Simulation summary

crystal  space group  functional  result
YbCl₂  Pbca, #61  DFT-r2SCAN  E_g (r2SCAN, no SOC) 1.34 eV
NbTaTi₃  C2/m, #12  DFT-r2SCAN  formation enthalpy 0.07 eV atom⁻¹